DFT results

formula & space group & system & functional & remark & result \\
\hline
MnRuFeAl & R3m & neutral Mn vacancy defect (VMn), simulation box of 32 atoms & PBEsol & - & mean outward shift of the defect site's first shell of neighbours -0.023 Å; largest shift of a host atom 0.072 Å \\
Pd3PtZnCd & I4/mmm & - & r2SCAN & - & density of states within about 0.4 eV of the Fermi level 0.659 states/eV per atom; shear modulus (Hill average) 52.22 GPa; Young's modulus (Hill average) 141.8 GPa; Poisson's ratio (Hill average) 0.357; longitudinal speed of sound in a polycrystal 4.336 km/s; transverse speed of sound in a polycrystal 2.042 km/s \\
CePdAl3 & I4mm & - & PBEsol & - & elastic constant C33 155.0 GPa; elastic constant C44 49.67 GPa; Poisson's ratio (Hill average) 0.295; longitudinal speed of sound in a polycrystal 5.277 km/s; transverse speed of sound in a polycrystal 2.846 km/s; elastic Debye temperature 353.3 K \\
beta-AgGaO2 & - & P on the O site (PO) (3-fold site), sublattice concentration 1/16 & PBEsol & - & net spin moment of the cell 0.907 μB; largest spin moment on one atom 0.164 μB \\
Co3ZnC & R-3m & In on the Zn site (InZn), sublattice concentration 1/7 & r2SCAN & doubtful: the cells may be in different spin or electronic states, so their differences needn't come from the stated change & density of states within about 0.4 eV of the Fermi level 0.695 states/eV per atom; spin polarisation near the Fermi level -46.97 %; net spin moment of the cell 25.13 μB; largest spin moment on one atom 1.437 μB \\
Cs5CuSb2 & R-3m & - & SevenNet-0 (machine-learned potential) & - & energy of formation -0.33 eV per atom \\
Hf5ZrN4O6 & Cm & - & LDA & doubtful: it includes the strain energy of another functional's geometry & energy of formation -3.10 eV per atom \\
Zr2Rh2In & P4/mbm & (100) surface, 7.5 Å film & optB88-vdW & - & work function 3.34 eV \\